Relaxed structures from a DFT study of these cases:
- an O vacancy with 2 N in place of 2 O beside it near the interface of amorphous HfO2 on amorphous InGa3Zn2O8
- an O vacancy near the interface of amorphous HfO2 on amorphous InGa3Zn2O8

They can include metastable forms and reference structures, such as a clean host or a free molecule. Learned potentials proposed many of the starting structures, and made any amorphous part.

A periodic cell (Ga30Hf40In10N2O157Zn20, charge +5, net moment 1 μB), relaxed in r2SCAN:
259
Lattice="11 0 0 0 11 0 0 0 25.96" pbc="T T T"
O 6.396 8.373 0.024
Ga 0.87 4.907 0.206
O 0.593 1.423 0.485
Ga 1.844 9.377 0.568
O 4.433 10.956 0.643
O 4.573 5.748 0.753
Zn 4.832 1.879 0.935
O 0.533 8.098 0.858
O 3.483 8.464 0.914
O 10.28 5.872 0.996
In 9.69 2.423 1.061
O 7.644 9.982 1.321
O 1.875 5.61 1.649
O 7.251 5.848 1.714
Zn 7.259 0.861 1.772
Zn 7.143 7.919 1.787
In 9.842 9.824 1.855
O 1.061 10.392 1.939
O 3.221 1.986 2.083
Zn 5.758 4.567 2.07
Ga 4.576 9.783 2.105
Ga 1.438 1.337 2.182
O 6.247 2.609 2.159
Zn 2.717 3.864 2.339
Ga 0.542 6.814 2.31
O 9.028 7.864 2.328
O 9.306 0.831 2.481
In 3.519 6.816 2.453
O 0.848 3.171 2.577
O 8.918 3.658 2.55
Ga 8.967 5.526 2.557
O 5.344 8.105 2.817
O 5.849 0.072 3.036
O 1.735 7.885 3.227
O 4.18 4.784 3.304
O 3.391 10.208 3.453
Zn 4.137 1.064 3.65
O 10.638 5.803 3.59
Zn 7.58 2.869 3.679
Ga 1.536 9.713 3.715
O 1.163 0.754 4.046
O 10.335 9.636 4.033
Ga 0.384 4.163 4.087
O 8.197 6.043 4.268
In 10.083 0.798 4.543
In 9.103 7.923 4.52
Ga 6.77 10.64 4.561
O 3.692 6.93 4.698
Ga 5.558 7.84 4.691
O 7.165 8.878 4.74
O 8.034 0.979 5.008
O 10.349 2.964 5.063
O 6.657 3.584 5.146
Ga 3.679 5.048 5.102
O 3.687 2.065 5.167
O 1.841 4.712 5.156
Ga 7.328 5.2 5.622
O 1.716 9.437 5.597
O 5.937 6.381 5.743
In 1.98 1.165 5.944
Ga 2.835 8.046 5.893
O 5.868 0.241 6.053
Zn 5.128 2.809 6.155
O 4.612 8.707 6.293
O 9.851 7.776 6.468
O 10.82 0.28 6.59
Zn 0.041 9.272 6.609
Ga 7.466 1.091 6.847
O 4.096 4.448 6.836
Ga 10.497 3.231 6.872
Zn 1.662 5.225 7.096
Ga 4.739 10.339 7.177
O 1.21 2.6 7.262
O 8.14 5.191 7.303
O 2.109 7.179 7.327
O 3.066 0.116 7.435
O 10.785 4.947 7.422
Zn 5.628 7.269 7.399
O 9.119 2.228 7.638
O 6.319 2.315 7.639
Ga 9.582 6.364 7.612
O 8.28 10.698 7.847
Ga 9.925 0.493 8.257
O 7.19 7.697 8.419
In 7.737 3.593 8.688
Ga 4.322 4.604 8.732
O 0.318 9.731 8.685
O 5.729 10.424 8.732
O 4.543 6.562 8.836
Ga 2.134 10.233 8.789
Zn 1.994 2.268 8.906
Ga 7.401 9.428 8.965
Ga 2.791 7.23 9.083
O 2.418 5.238 9.152
O 3.471 9.059 9.222
Zn 5.483 1.493 9.314
O 3.858 2.841 9.386
O 10.053 6.877 9.35
O 6.066 4.598 9.591
O 2.044 0.548 10.045
Ga 10.69 8.522 10.044
O 9.936 0.935 10.096
O 7.195 1.998 10.126
In 6.358 6.65 10.151
O 8.882 9.312 10.26
O 1.5 7.692 10.396
O 8.799 4.154 10.492
Ga 4.653 9.87 10.507
O 1.101 2.896 10.552
Ga 1.499 4.702 10.617
O 6.237 8.87 10.738
Ga 9.522 5.841 10.839
O 4.797 0.64 10.946
Zn 0.503 0.193 11.095
Ga 8.329 0.938 11.066
In 3.27 2.015 11.338
O 8.099 6.839 11.429
Zn 7.114 3.504 11.512
O 4.981 6.644 11.725
N 0.051 5.213 11.752
Ga 7.841 8.792 11.778
In 10.367 2.946 11.863
O 0.202 9.269 11.9
O 2.831 4.205 12.046
Ga 1.929 8.314 12.143
O 3.663 9.197 12.114
O 7.785 10.718 12.327
O 8.41 2.221 12.54
Ga 4.367 5.152 12.467
O 5.75 3.953 12.726
O 0.008 1.003 12.758
Zn 5.324 8.116 12.917
O 2.434 6.689 12.951
O 2.925 0.993 13.063
O 7.179 8.375 13.449
Zn 10.227 10.267 13.411
Hf 1.242 5.067 13.463
O 0.688 3.212 13.727
Zn 3.468 10.2 13.773
Hf 7.367 0.819 14.102
O 9.753 6.666 14.061
Hf 1.474 1.435 14.335
O 2.003 8.738 14.331
O 4.301 5.42 14.385
N 10.203 5.568 14.372
Zn 7.748 6.939 14.486
O 5.736 2.126 14.723
O 8.795 10.644 14.813
Hf 5.756 4.107 14.871
O 7.567 5 14.885
Hf 3.181 7.13 14.88
O 4.827 8.263 14.864
O 0.34 10.74 15.028
O 5.947 10.72 15.231
O 8.511 2.184 15.299
O 1.625 5.743 15.357
O 2.954 2.582 15.476
O 2.981 10.895 15.544
Hf 9.168 4.018 15.791
O 0.407 1.998 16.042
Hf 4.525 1.149 16.094
Hf 9.831 0.793 16.19
O 7.689 7.597 16.336
Hf 1.356 9.493 16.274
Hf 6.106 8.989 16.451
O 2.571 7.738 16.744
O 10.824 7.941 16.656
O 5.615 4.16 16.903
O 10.944 4.324 16.881
Hf 1.823 3.056 17.151
Hf 0.901 6.287 17.23
O 8.397 4.513 17.463
O 5.302 7.305 17.507
O 10.28 10.356 17.544
O 5.905 1.33 17.576
O 7.551 9.833 17.739
Hf 6.75 5.852 17.846
Hf 9.096 8.47 17.772
O 9.444 1.898 17.908
O 3.48 1.999 17.887
O 4.956 9.817 17.947
O 2.166 10.125 17.95
O 2.208 4.872 18.099
Hf 3.621 8.22 18.536
O 1.012 1.946 18.658
Hf 5.295 2.985 18.765
O 8.171 6.944 18.805
Hf 10.106 3.721 18.904
O 10.745 5.796 18.895
O 1.605 7.549 19.029
Hf 6.375 0.048 19.202
Hf 10.055 0.495 19.296
Hf 2.649 0.605 19.353
O 5.978 4.947 19.389
O 10.114 8.466 19.541
O 6.895 2.207 19.765
O 3.798 6.602 19.776
O 4.624 1 19.972
Hf 1.772 5.681 20.047
O 8.777 4.553 20.095
O 3.23 9.526 20.149
O 8.337 10.851 20.094
O 0.755 10.872 20.207
O 4.21 3.505 20.422
O 0.65 3.991 20.383
O 9.827 2.16 20.495
Hf 9.461 6.509 20.468
Hf 0.921 8.849 20.585
O 6.135 9.791 20.904
O 2.359 1.691 21.164
Hf 4.749 5.381 21.211
Hf 7.679 3.273 21.308
O 0.408 6.838 21.311
O 8.105 7.719 21.367
Hf 0.544 2.338 21.592
O 2.657 5.612 21.828
Hf 8.079 9.664 21.803
O 6.661 4.923 21.943
Hf 4.374 9.091 21.894
O 10.284 9.521 21.933
Hf 4.227 2.067 22.004
O 5.324 7.217 22.059
O 2.281 8.484 22.18
O 9.139 5.628 22.392
O 4.226 0.01 22.525
O 6.26 2.179 22.478
O 4.276 4.011 22.908
Hf 7.253 6.678 22.943
O 8.727 2.83 22.983
Hf 1.647 6.818 23.142
O 0.508 3.511 23.19
O 0.426 0.975 23.278
O 7.213 8.725 23.5
O 8.667 10.8 23.48
Hf 10.653 10.19 23.762
Hf 9.66 4.425 23.925
O 0.325 8.253 24.011
O 4.306 8.959 24.043
O 3.186 1.777 24.05
Hf 7.117 2.198 24.385
O 0.323 5.84 24.547
O 5.833 5.97 24.48
O 3.135 6.396 24.451
O 6.084 0.344 24.617
Hf 3.937 10.909 24.565
Hf 1.286 2.206 24.725
O 8.547 6.481 24.68
Hf 4.161 4.492 24.801
O 1.938 10.38 25.005
O 8.081 3.872 25.149
Hf 7.498 9.998 25.119
O 5.461 3.024 25.39
Hf 10.182 7.396 25.439
Hf 4.673 7.475 25.361
O 9.579 9.446 25.53
O 10.695 3.538 25.571
O 2.358 3.848 25.562
Zn 7.232 5.457 25.813
O 8.163 1.21 25.93

A periodic cell (Ga30Hf40In10N2O157Zn20, charge +6), relaxed in r2SCAN:
259
Lattice="11 0 0 0 11 0 0 0 25.96" pbc="T T T"
O 6.379 8.378 -0.002
Ga 0.889 4.92 0.238
O 0.62 1.441 0.5
Ga 1.861 9.387 0.577
O 4.447 10.971 0.656
O 4.572 5.748 0.763
O 0.67 8.008 0.796
O 3.506 8.485 0.945
Zn 4.857 1.884 0.953
O 10.292 5.854 1.008
In 9.686 2.447 1.052
O 7.717 9.978 1.355
O 1.873 5.618 1.706
O 7.28 5.881 1.717
Zn 7.297 0.851 1.79
Zn 7.184 7.975 1.787
In 9.809 9.899 1.885
O 1.005 10.373 1.943
O 3.225 2.005 2.088
Zn 5.776 4.603 2.054
Ga 4.611 9.792 2.114
Ga 1.438 1.365 2.193
O 6.244 2.641 2.165
Zn 2.74 3.881 2.34
Ga 0.508 6.856 2.33
O 9.204 7.885 2.332
O 9.367 0.903 2.525
Ga 8.977 5.52 2.543
In 3.504 6.844 2.461
O 0.859 3.192 2.607
O 8.943 3.662 2.579
O 5.36 8.11 2.834
O 5.849 0.075 3.075
O 4.202 4.812 3.317
O 1.698 7.906 3.295
O 3.382 10.234 3.42
Zn 4.153 1.081 3.634
O 10.628 5.823 3.62
Zn 7.548 2.891 3.65
Ga 1.558 9.752 3.7
O 1.167 0.793 4.045
Ga 0.393 4.2 4.087
O 8.169 6.073 4.237
O 10.328 9.696 4.212
In 9.117 7.919 4.481
In 10.095 0.913 4.551
Ga 6.782 10.638 4.578
O 3.714 6.973 4.712
Ga 5.589 7.836 4.691
O 7.186 8.875 4.772
O 8.043 0.994 5.026
Ga 3.725 5.089 5.093
O 3.716 2.037 5.186
O 10.364 3.082 5.164
O 6.687 3.588 5.173
O 1.86 4.77 5.155
Ga 7.354 5.214 5.599
O 1.791 9.571 5.608
O 5.952 6.38 5.773
Ga 2.841 8.114 5.875
In 2.02 1.122 5.952
O 5.91 0.201 6.114
Zn 5.142 2.822 6.141
O 4.619 8.72 6.335
Zn 10.968 9.388 6.325
O 9.933 7.756 6.426
O 10.863 0.361 6.615
Ga 7.491 1.094 6.84
O 4.115 4.47 6.833
Ga 10.581 3.22 6.97
Zn 1.771 5.274 7.014
O 8.279 5.172 7.239
Ga 4.759 10.333 7.241
O 1.312 2.639 7.257
O 2.077 7.253 7.298
Zn 5.595 7.274 7.41
O 3.117 0.186 7.532
O 6.337 2.314 7.629
Ga 9.599 6.426 7.609
O 9.171 2.254 7.708
O 8.341 10.702 7.821
O 10.886 4.911 7.867
Ga 9.971 0.497 8.3
O 7.142 7.705 8.469
In 7.717 3.613 8.646
Ga 4.289 4.617 8.734
O 0.279 9.913 8.812
Ga 2.128 10.301 8.843
O 5.782 10.392 8.806
Zn 2.078 2.278 8.922
O 4.498 6.586 8.862
Ga 7.463 9.442 8.895
O 2.384 5.27 9.033
Ga 2.753 7.271 9.057
O 3.466 9.107 9.227
Zn 5.489 1.488 9.295
O 9.938 7.021 9.325
O 3.9 2.846 9.414
O 6.062 4.632 9.554
Ga 0.726 4.783 9.658
O 2.066 0.627 10.135
O 7.181 2.014 10.105
Ga 10.665 8.604 10.061
O 9.852 0.961 10.165
O 0.808 3.04 10.249
In 6.247 6.677 10.187
O 8.798 9.37 10.305
O 1.472 7.815 10.352
O 8.752 4.2 10.478
Ga 4.632 9.868 10.546
Ga 9.361 5.948 10.796
O 4.864 0.63 10.991
O 6.09 8.787 10.95
Zn 0.473 0.198 11.085
Ga 8.209 0.872 11.083
N 0.062 5.429 11.318
In 3.379 1.981 11.378
Zn 7.096 3.482 11.482
O 7.984 6.869 11.46
In 10.203 2.871 11.633
O 4.922 6.585 11.806
Ga 7.782 8.819 11.833
O 0.168 9.288 11.938
O 2.982 4.013 12.065
Ga 1.9 8.336 12.137
O 3.577 9.252 12.136
O 7.596 10.706 12.345
O 8.335 2.188 12.53
Ga 4.433 5.061 12.551
O 10.897 1.028 12.714
Hf 1.364 5.005 12.707
O 5.868 3.968 12.793
O 2.442 6.686 12.94
Zn 5.371 8.137 12.881
O 2.725 1.051 13.083
O 0.395 3.444 13.464
O 7.264 8.319 13.539
Zn 10.295 10.267 13.46
Zn 3.304 10.29 13.755
O 10.051 6.527 13.986
Hf 7.309 0.791 14.126
Hf 1.218 1.705 14.211
O 1.948 8.699 14.322
O 4.275 5.323 14.483
Zn 7.857 6.828 14.475
O 5.602 2.103 14.716
O 8.854 10.644 14.74
N 10.501 5.801 14.85
Hf 3.268 7.15 14.828
O 4.844 8.228 14.807
Hf 5.875 4.064 14.91
O 7.751 4.903 14.865
O 0.804 5.779 14.952
O 0.46 10.918 15.11
O 6.014 10.688 15.283
O 8.316 2.116 15.398
O 2.686 2.459 15.497
O 3.186 10.639 15.642
O 10.97 2.315 15.791
Hf 9.272 3.85 15.874
Hf 4.509 1.075 16.131
Hf 9.769 0.76 16.198
O 7.735 7.533 16.331
Hf 1.378 9.474 16.255
Hf 6.159 8.941 16.463
O 2.533 7.523 16.662
O 10.826 7.894 16.655
O 5.7 4.121 16.914
O 10.995 4.314 17.048
Hf 1.76 3.007 17.206
Hf 0.842 6.262 17.386
O 8.456 4.437 17.506
O 5.321 7.233 17.462
O 10.332 10.309 17.504
O 5.899 1.269 17.583
O 7.601 9.807 17.697
Hf 9.117 8.429 17.787
O 9.427 1.853 17.931
O 3.494 1.996 17.877
Hf 6.786 5.802 17.875
O 2.234 9.944 17.949
O 2.262 4.856 18.015
O 5.026 9.717 17.997
O 1.01 1.675 18.47
Hf 3.639 8.142 18.518
Hf 5.305 2.937 18.787
O 8.199 6.905 18.82
Hf 10.047 3.675 18.977
O 10.747 5.782 18.99
O 1.621 7.466 19.02
Hf 6.406 0.01 19.225
Hf 10.112 0.419 19.285
Hf 2.696 0.501 19.351
O 6.015 4.901 19.414
O 10.148 8.448 19.542
O 6.914 2.173 19.769
O 3.81 6.537 19.768
O 4.645 0.967 19.956
Hf 1.815 5.614 20.093
O 3.271 9.458 20.14
O 8.373 10.807 20.072
O 8.791 4.539 20.185
O 0.815 10.801 20.199
O 0.752 3.862 20.258
O 4.223 3.485 20.436
O 9.906 2.092 20.479
Hf 9.463 6.517 20.536
Hf 0.946 8.802 20.62
O 6.159 9.804 20.936
O 2.376 1.649 21.105
Hf 4.774 5.361 21.252
O 0.446 6.782 21.323
Hf 7.622 3.261 21.353
O 8.094 7.731 21.367
Hf 0.576 2.291 21.623
Hf 8.101 9.672 21.837
O 2.679 5.582 21.854
Hf 4.396 9.079 21.921
O 10.32 9.501 21.931
Hf 4.223 2.055 22.033
O 6.674 4.926 21.984
O 5.33 7.213 22.06
O 2.303 8.459 22.185
O 9.157 5.68 22.434
O 4.233 0.007 22.53
O 6.252 2.158 22.491
O 4.296 4.003 22.922
O 8.736 2.849 22.973
Hf 7.268 6.707 22.99
O 0.53 3.517 23.168
Hf 1.665 6.801 23.185
O 0.462 0.969 23.284
O 7.242 8.734 23.513
O 8.713 10.789 23.496
Hf 10.682 10.179 23.777
Hf 9.675 4.437 23.944
O 3.198 1.78 24.035
O 0.34 8.239 24.002
O 4.3 8.961 24.052
Hf 7.141 2.198 24.422
O 5.843 5.97 24.488
O 3.153 6.384 24.458
O 6.113 0.336 24.638
O 0.337 5.831 24.561
Hf 3.967 10.909 24.581
Hf 1.307 2.218 24.745
O 8.567 6.5 24.708
Hf 4.185 4.502 24.823
O 1.956 10.397 25.019
O 8.101 3.89 25.155
Hf 7.528 9.998 25.19
O 5.477 3.023 25.4
Hf 4.697 7.49 25.393
Hf 10.213 7.409 25.468
O 9.637 9.447 25.541
O 10.721 3.542 25.567
O 2.376 3.854 25.585
Zn 7.253 5.481 25.824
O 8.213 1.241 25.906

A periodic cell (Ga30Hf40In10N2O157Zn20, charge +6), relaxed in r2SCAN:
259
Lattice="11 0 0 0 11 0 0 0 25.96" pbc="T T T"
O 6.38 8.366 0.008
Ga 0.871 4.911 0.213
O 0.598 1.445 0.494
Ga 1.845 9.391 0.573
O 4.432 10.97 0.651
O 4.576 5.748 0.76
Zn 4.844 1.885 0.948
O 0.537 8.111 0.866
O 3.484 8.475 0.919
O 10.297 5.878 1.003
In 9.679 2.437 1.052
O 7.671 9.97 1.348
O 1.888 5.623 1.654
O 7.259 5.87 1.72
Zn 7.279 0.842 1.776
Zn 7.163 7.963 1.771
In 9.835 9.845 1.86
O 1.063 10.411 1.942
O 3.231 2.006 2.096
Zn 5.766 4.586 2.069
Ga 4.582 9.789 2.105
Ga 1.442 1.356 2.186
O 6.265 2.622 2.166
Zn 2.731 3.884 2.35
Ga 0.557 6.832 2.315
O 9.049 7.849 2.342
O 9.325 0.868 2.495
O 8.928 3.691 2.544
In 3.529 6.831 2.457
O 0.868 3.195 2.591
Ga 8.982 5.564 2.561
O 5.356 8.117 2.816
O 5.855 0.083 3.049
O 1.745 7.902 3.244
O 4.198 4.796 3.319
O 3.398 10.216 3.456
O 10.658 5.825 3.602
Zn 4.145 1.068 3.651
Zn 7.603 2.882 3.673
Ga 1.533 9.733 3.715
O 10.35 9.654 4.035
O 1.176 0.774 4.053
Ga 0.403 4.188 4.101
O 8.223 6.051 4.288
In 10.1 0.822 4.547
In 9.124 7.938 4.527
Ga 6.784 10.647 4.567
O 3.711 6.955 4.703
Ga 5.58 7.846 4.683
O 7.181 8.885 4.75
O 8.056 0.976 5.027
O 10.359 2.989 5.071
Ga 3.706 5.075 5.117
O 3.713 2.048 5.184
O 6.701 3.573 5.169
O 1.865 4.739 5.173
Ga 7.348 5.204 5.631
O 1.74 9.488 5.607
O 5.948 6.38 5.737
Ga 2.857 8.088 5.884
In 2 1.152 5.954
O 5.895 0.244 6.073
Zn 5.155 2.809 6.148
O 4.635 8.721 6.308
O 9.879 7.804 6.476
O 10.83 0.291 6.615
Zn 0.065 9.299 6.622
O 4.151 4.45 6.836
Ga 7.488 1.093 6.855
Ga 10.532 3.249 6.878
Zn 1.66 5.289 7.085
Ga 4.761 10.349 7.194
O 1.234 2.602 7.254
O 8.15 5.21 7.322
O 2.128 7.231 7.326
O 10.797 4.971 7.43
Zn 5.672 7.287 7.388
O 3.101 0.148 7.47
Ga 9.592 6.389 7.607
O 6.338 2.322 7.652
O 9.151 2.253 7.662
O 8.302 10.722 7.888
Ga 9.946 0.523 8.282
O 7.232 7.709 8.414
In 7.774 3.604 8.695
Ga 4.353 4.62 8.723
O 0.35 9.779 8.747
O 4.583 6.583 8.834
Ga 2.165 10.302 8.833
O 5.751 10.441 8.757
Zn 2.005 2.343 8.918
Ga 7.431 9.433 8.979
O 2.455 5.267 9.117
Ga 2.835 7.264 9.067
Zn 5.5 1.505 9.306
O 10.074 6.902 9.342
O 3.483 9.101 9.253
O 3.883 2.855 9.403
O 6.106 4.599 9.591
O 2.039 0.64 10.084
O 9.912 0.952 10.144
O 7.213 2.008 10.118
In 6.382 6.649 10.141
Ga 10.727 8.522 10.063
O 8.905 9.328 10.302
O 0.93 3.057 10.402
O 1.555 7.693 10.403
Ga 4.695 9.871 10.525
O 8.878 4.152 10.559
Ga 1.475 4.793 10.563
O 6.256 8.845 10.731
Ga 9.556 5.881 10.843
O 4.84 0.653 10.962
Zn 0.513 0.129 11.101
Ga 8.264 0.867 11.081
In 3.341 2.038 11.365
O 8.113 6.828 11.423
Zn 7.121 3.482 11.529
In 10.289 2.803 11.698
N 0.168 5.54 11.752
O 5.061 6.617 11.753
Ga 7.848 8.762 11.793
O 0.239 9.23 11.924
O 2.85 4.183 11.982
O 3.708 9.198 12.13
Ga 1.977 8.271 12.174
O 7.634 10.678 12.314
O 8.362 2.168 12.539
Ga 4.375 5.149 12.479
O 10.901 0.915 12.733
O 5.726 3.902 12.71
O 2.592 6.645 12.935
Zn 5.354 8.102 12.94
O 2.792 0.98 13.024
O 0.638 3.22 13.385
Hf 1.313 5.07 13.388
Zn 10.266 10.183 13.449
O 7.236 8.307 13.474
Zn 3.405 10.225 13.741
Hf 7.291 0.74 14.104
O 9.814 6.558 14.123
Hf 1.317 1.519 14.236
N 10.254 5.472 14.335
O 1.998 8.665 14.292
O 4.311 5.322 14.422
Zn 7.716 6.843 14.517
O 5.595 2.061 14.687
O 8.817 10.596 14.745
O 7.658 4.891 14.835
Hf 5.816 4.033 14.858
Hf 3.227 7.074 14.902
O 4.881 8.159 14.876
O 0.396 10.82 15.101
O 1.565 5.722 15.31
O 5.964 10.665 15.266
O 8.304 2.085 15.353
O 2.735 2.466 15.46
O 3.102 10.709 15.577
O 0.011 2.27 15.754
Hf 9.213 3.839 15.828
Hf 4.487 1.087 16.115
Hf 9.756 0.758 16.163
O 7.685 7.532 16.343
Hf 1.395 9.472 16.264
Hf 6.105 8.937 16.482
O 10.827 7.925 16.634
O 2.581 7.697 16.738
O 5.646 4.125 16.879
O 10.945 4.357 16.939
Hf 1.731 3.065 17.13
Hf 0.894 6.282 17.251
O 8.419 4.467 17.46
O 5.302 7.256 17.527
O 10.258 10.341 17.523
O 5.873 1.288 17.573
O 7.557 9.798 17.728
Hf 9.103 8.443 17.772
O 9.403 1.898 17.878
O 3.453 2.022 17.856
Hf 6.766 5.812 17.854
O 2.165 10.091 17.945
O 4.964 9.769 17.98
O 2.218 4.846 18.071
O 0.958 1.835 18.492
Hf 3.621 8.182 18.549
Hf 5.268 2.961 18.756
O 8.175 6.921 18.808
Hf 10.052 3.726 18.922
O 10.743 5.797 18.923
O 1.603 7.524 19.021
Hf 6.366 0.028 19.209
Hf 10.046 0.482 19.263
Hf 2.64 0.582 19.334
O 5.976 4.912 19.389
O 10.116 8.46 19.535
O 6.874 2.185 19.756
O 3.785 6.568 19.779
O 4.6 0.988 19.952
O 8.756 4.561 20.126
Hf 1.764 5.652 20.052
O 3.212 9.512 20.146
O 8.333 10.838 20.081
O 0.744 10.864 20.184
O 0.67 3.93 20.323
O 4.199 3.495 20.424
O 9.827 2.148 20.464
Hf 9.454 6.521 20.487
Hf 0.921 8.841 20.587
O 6.125 9.8 20.918
O 2.33 1.691 21.12
Hf 4.741 5.369 21.223
Hf 7.631 3.267 21.309
O 0.411 6.825 21.311
O 8.086 7.73 21.362
Hf 0.517 2.319 21.602
O 2.643 5.593 21.832
Hf 8.073 9.672 21.809
Hf 4.362 9.089 21.904
O 10.286 9.513 21.932
Hf 4.198 2.063 22.003
O 6.651 4.926 21.953
O 5.309 7.217 22.059
O 2.276 8.476 22.179
O 9.133 5.659 22.407
O 4.206 0.013 22.522
O 6.233 2.174 22.478
O 4.268 4.008 22.91
O 8.711 2.841 22.965
Hf 7.245 6.689 22.953
Hf 1.642 6.811 23.148
O 0.494 3.515 23.178
O 0.422 0.974 23.28
O 7.212 8.73 23.506
O 8.667 10.8 23.486
Hf 10.65 10.185 23.763
Hf 9.65 4.431 23.922
O 3.174 1.783 24.035
O 0.332 8.253 24.017
O 4.293 8.966 24.046
Hf 7.109 2.197 24.387
O 0.319 5.839 24.548
O 5.826 5.967 24.48
O 3.132 6.388 24.451
O 6.085 0.34 24.623
Hf 3.937 10.918 24.567
Hf 1.279 2.214 24.726
O 8.543 6.493 24.695
Hf 4.158 4.494 24.804
O 1.939 10.396 25.011
O 8.07 3.88 25.142
Hf 7.499 9.993 25.142
O 5.455 3.019 25.394
Hf 10.188 7.399 25.446
Hf 4.668 7.481 25.363
O 9.583 9.446 25.529
O 10.688 3.547 25.566
O 2.354 3.851 25.566
Zn 7.229 5.469 25.818
O 8.162 1.225 25.928
